Simulation summary

Formula; System; Functional; C-Zr distance at the transition state (a bond that the reaction forms) [Å]; B-F distance at the transition state (a bond that the reaction forms) [Å]; B-C distance at the transition state (a bond that the reaction breaks) [Å]; F-Zr distance at the transition state (a bond that the reaction breaks) [Å]; Lower bound on the transition state's imaginary frequency [cm-1]
β-phase ZrF4(100) with a single added ZrF4 unit; ligand transfer F* + B(CH3)3 → CH3* + BF(CH3)2, which hands CH3 to the added Zr atom (originally bonded to 6 F), 1.54 nm² cell; r2SCAN+rVV10; 2.28; 1.43; 2.39; 2.18; 153